r2SCAN gives Ca2Pt5Ga4 in Fmmm a states at the Fermi level of 0.28 per eV per atom.
r2SCAN gives La8MgCo2 in C2/m a states at the Fermi level of 0.95 per eV per atom.
r2SCAN+rVV10 gives RbNaPdSb2 in Cmcm a states at the Fermi level of 0.21 per eV per atom.
r2SCAN predicts that MoRh7 in Fm-3m has a states at the Fermi level of 1.01 per eV per atom.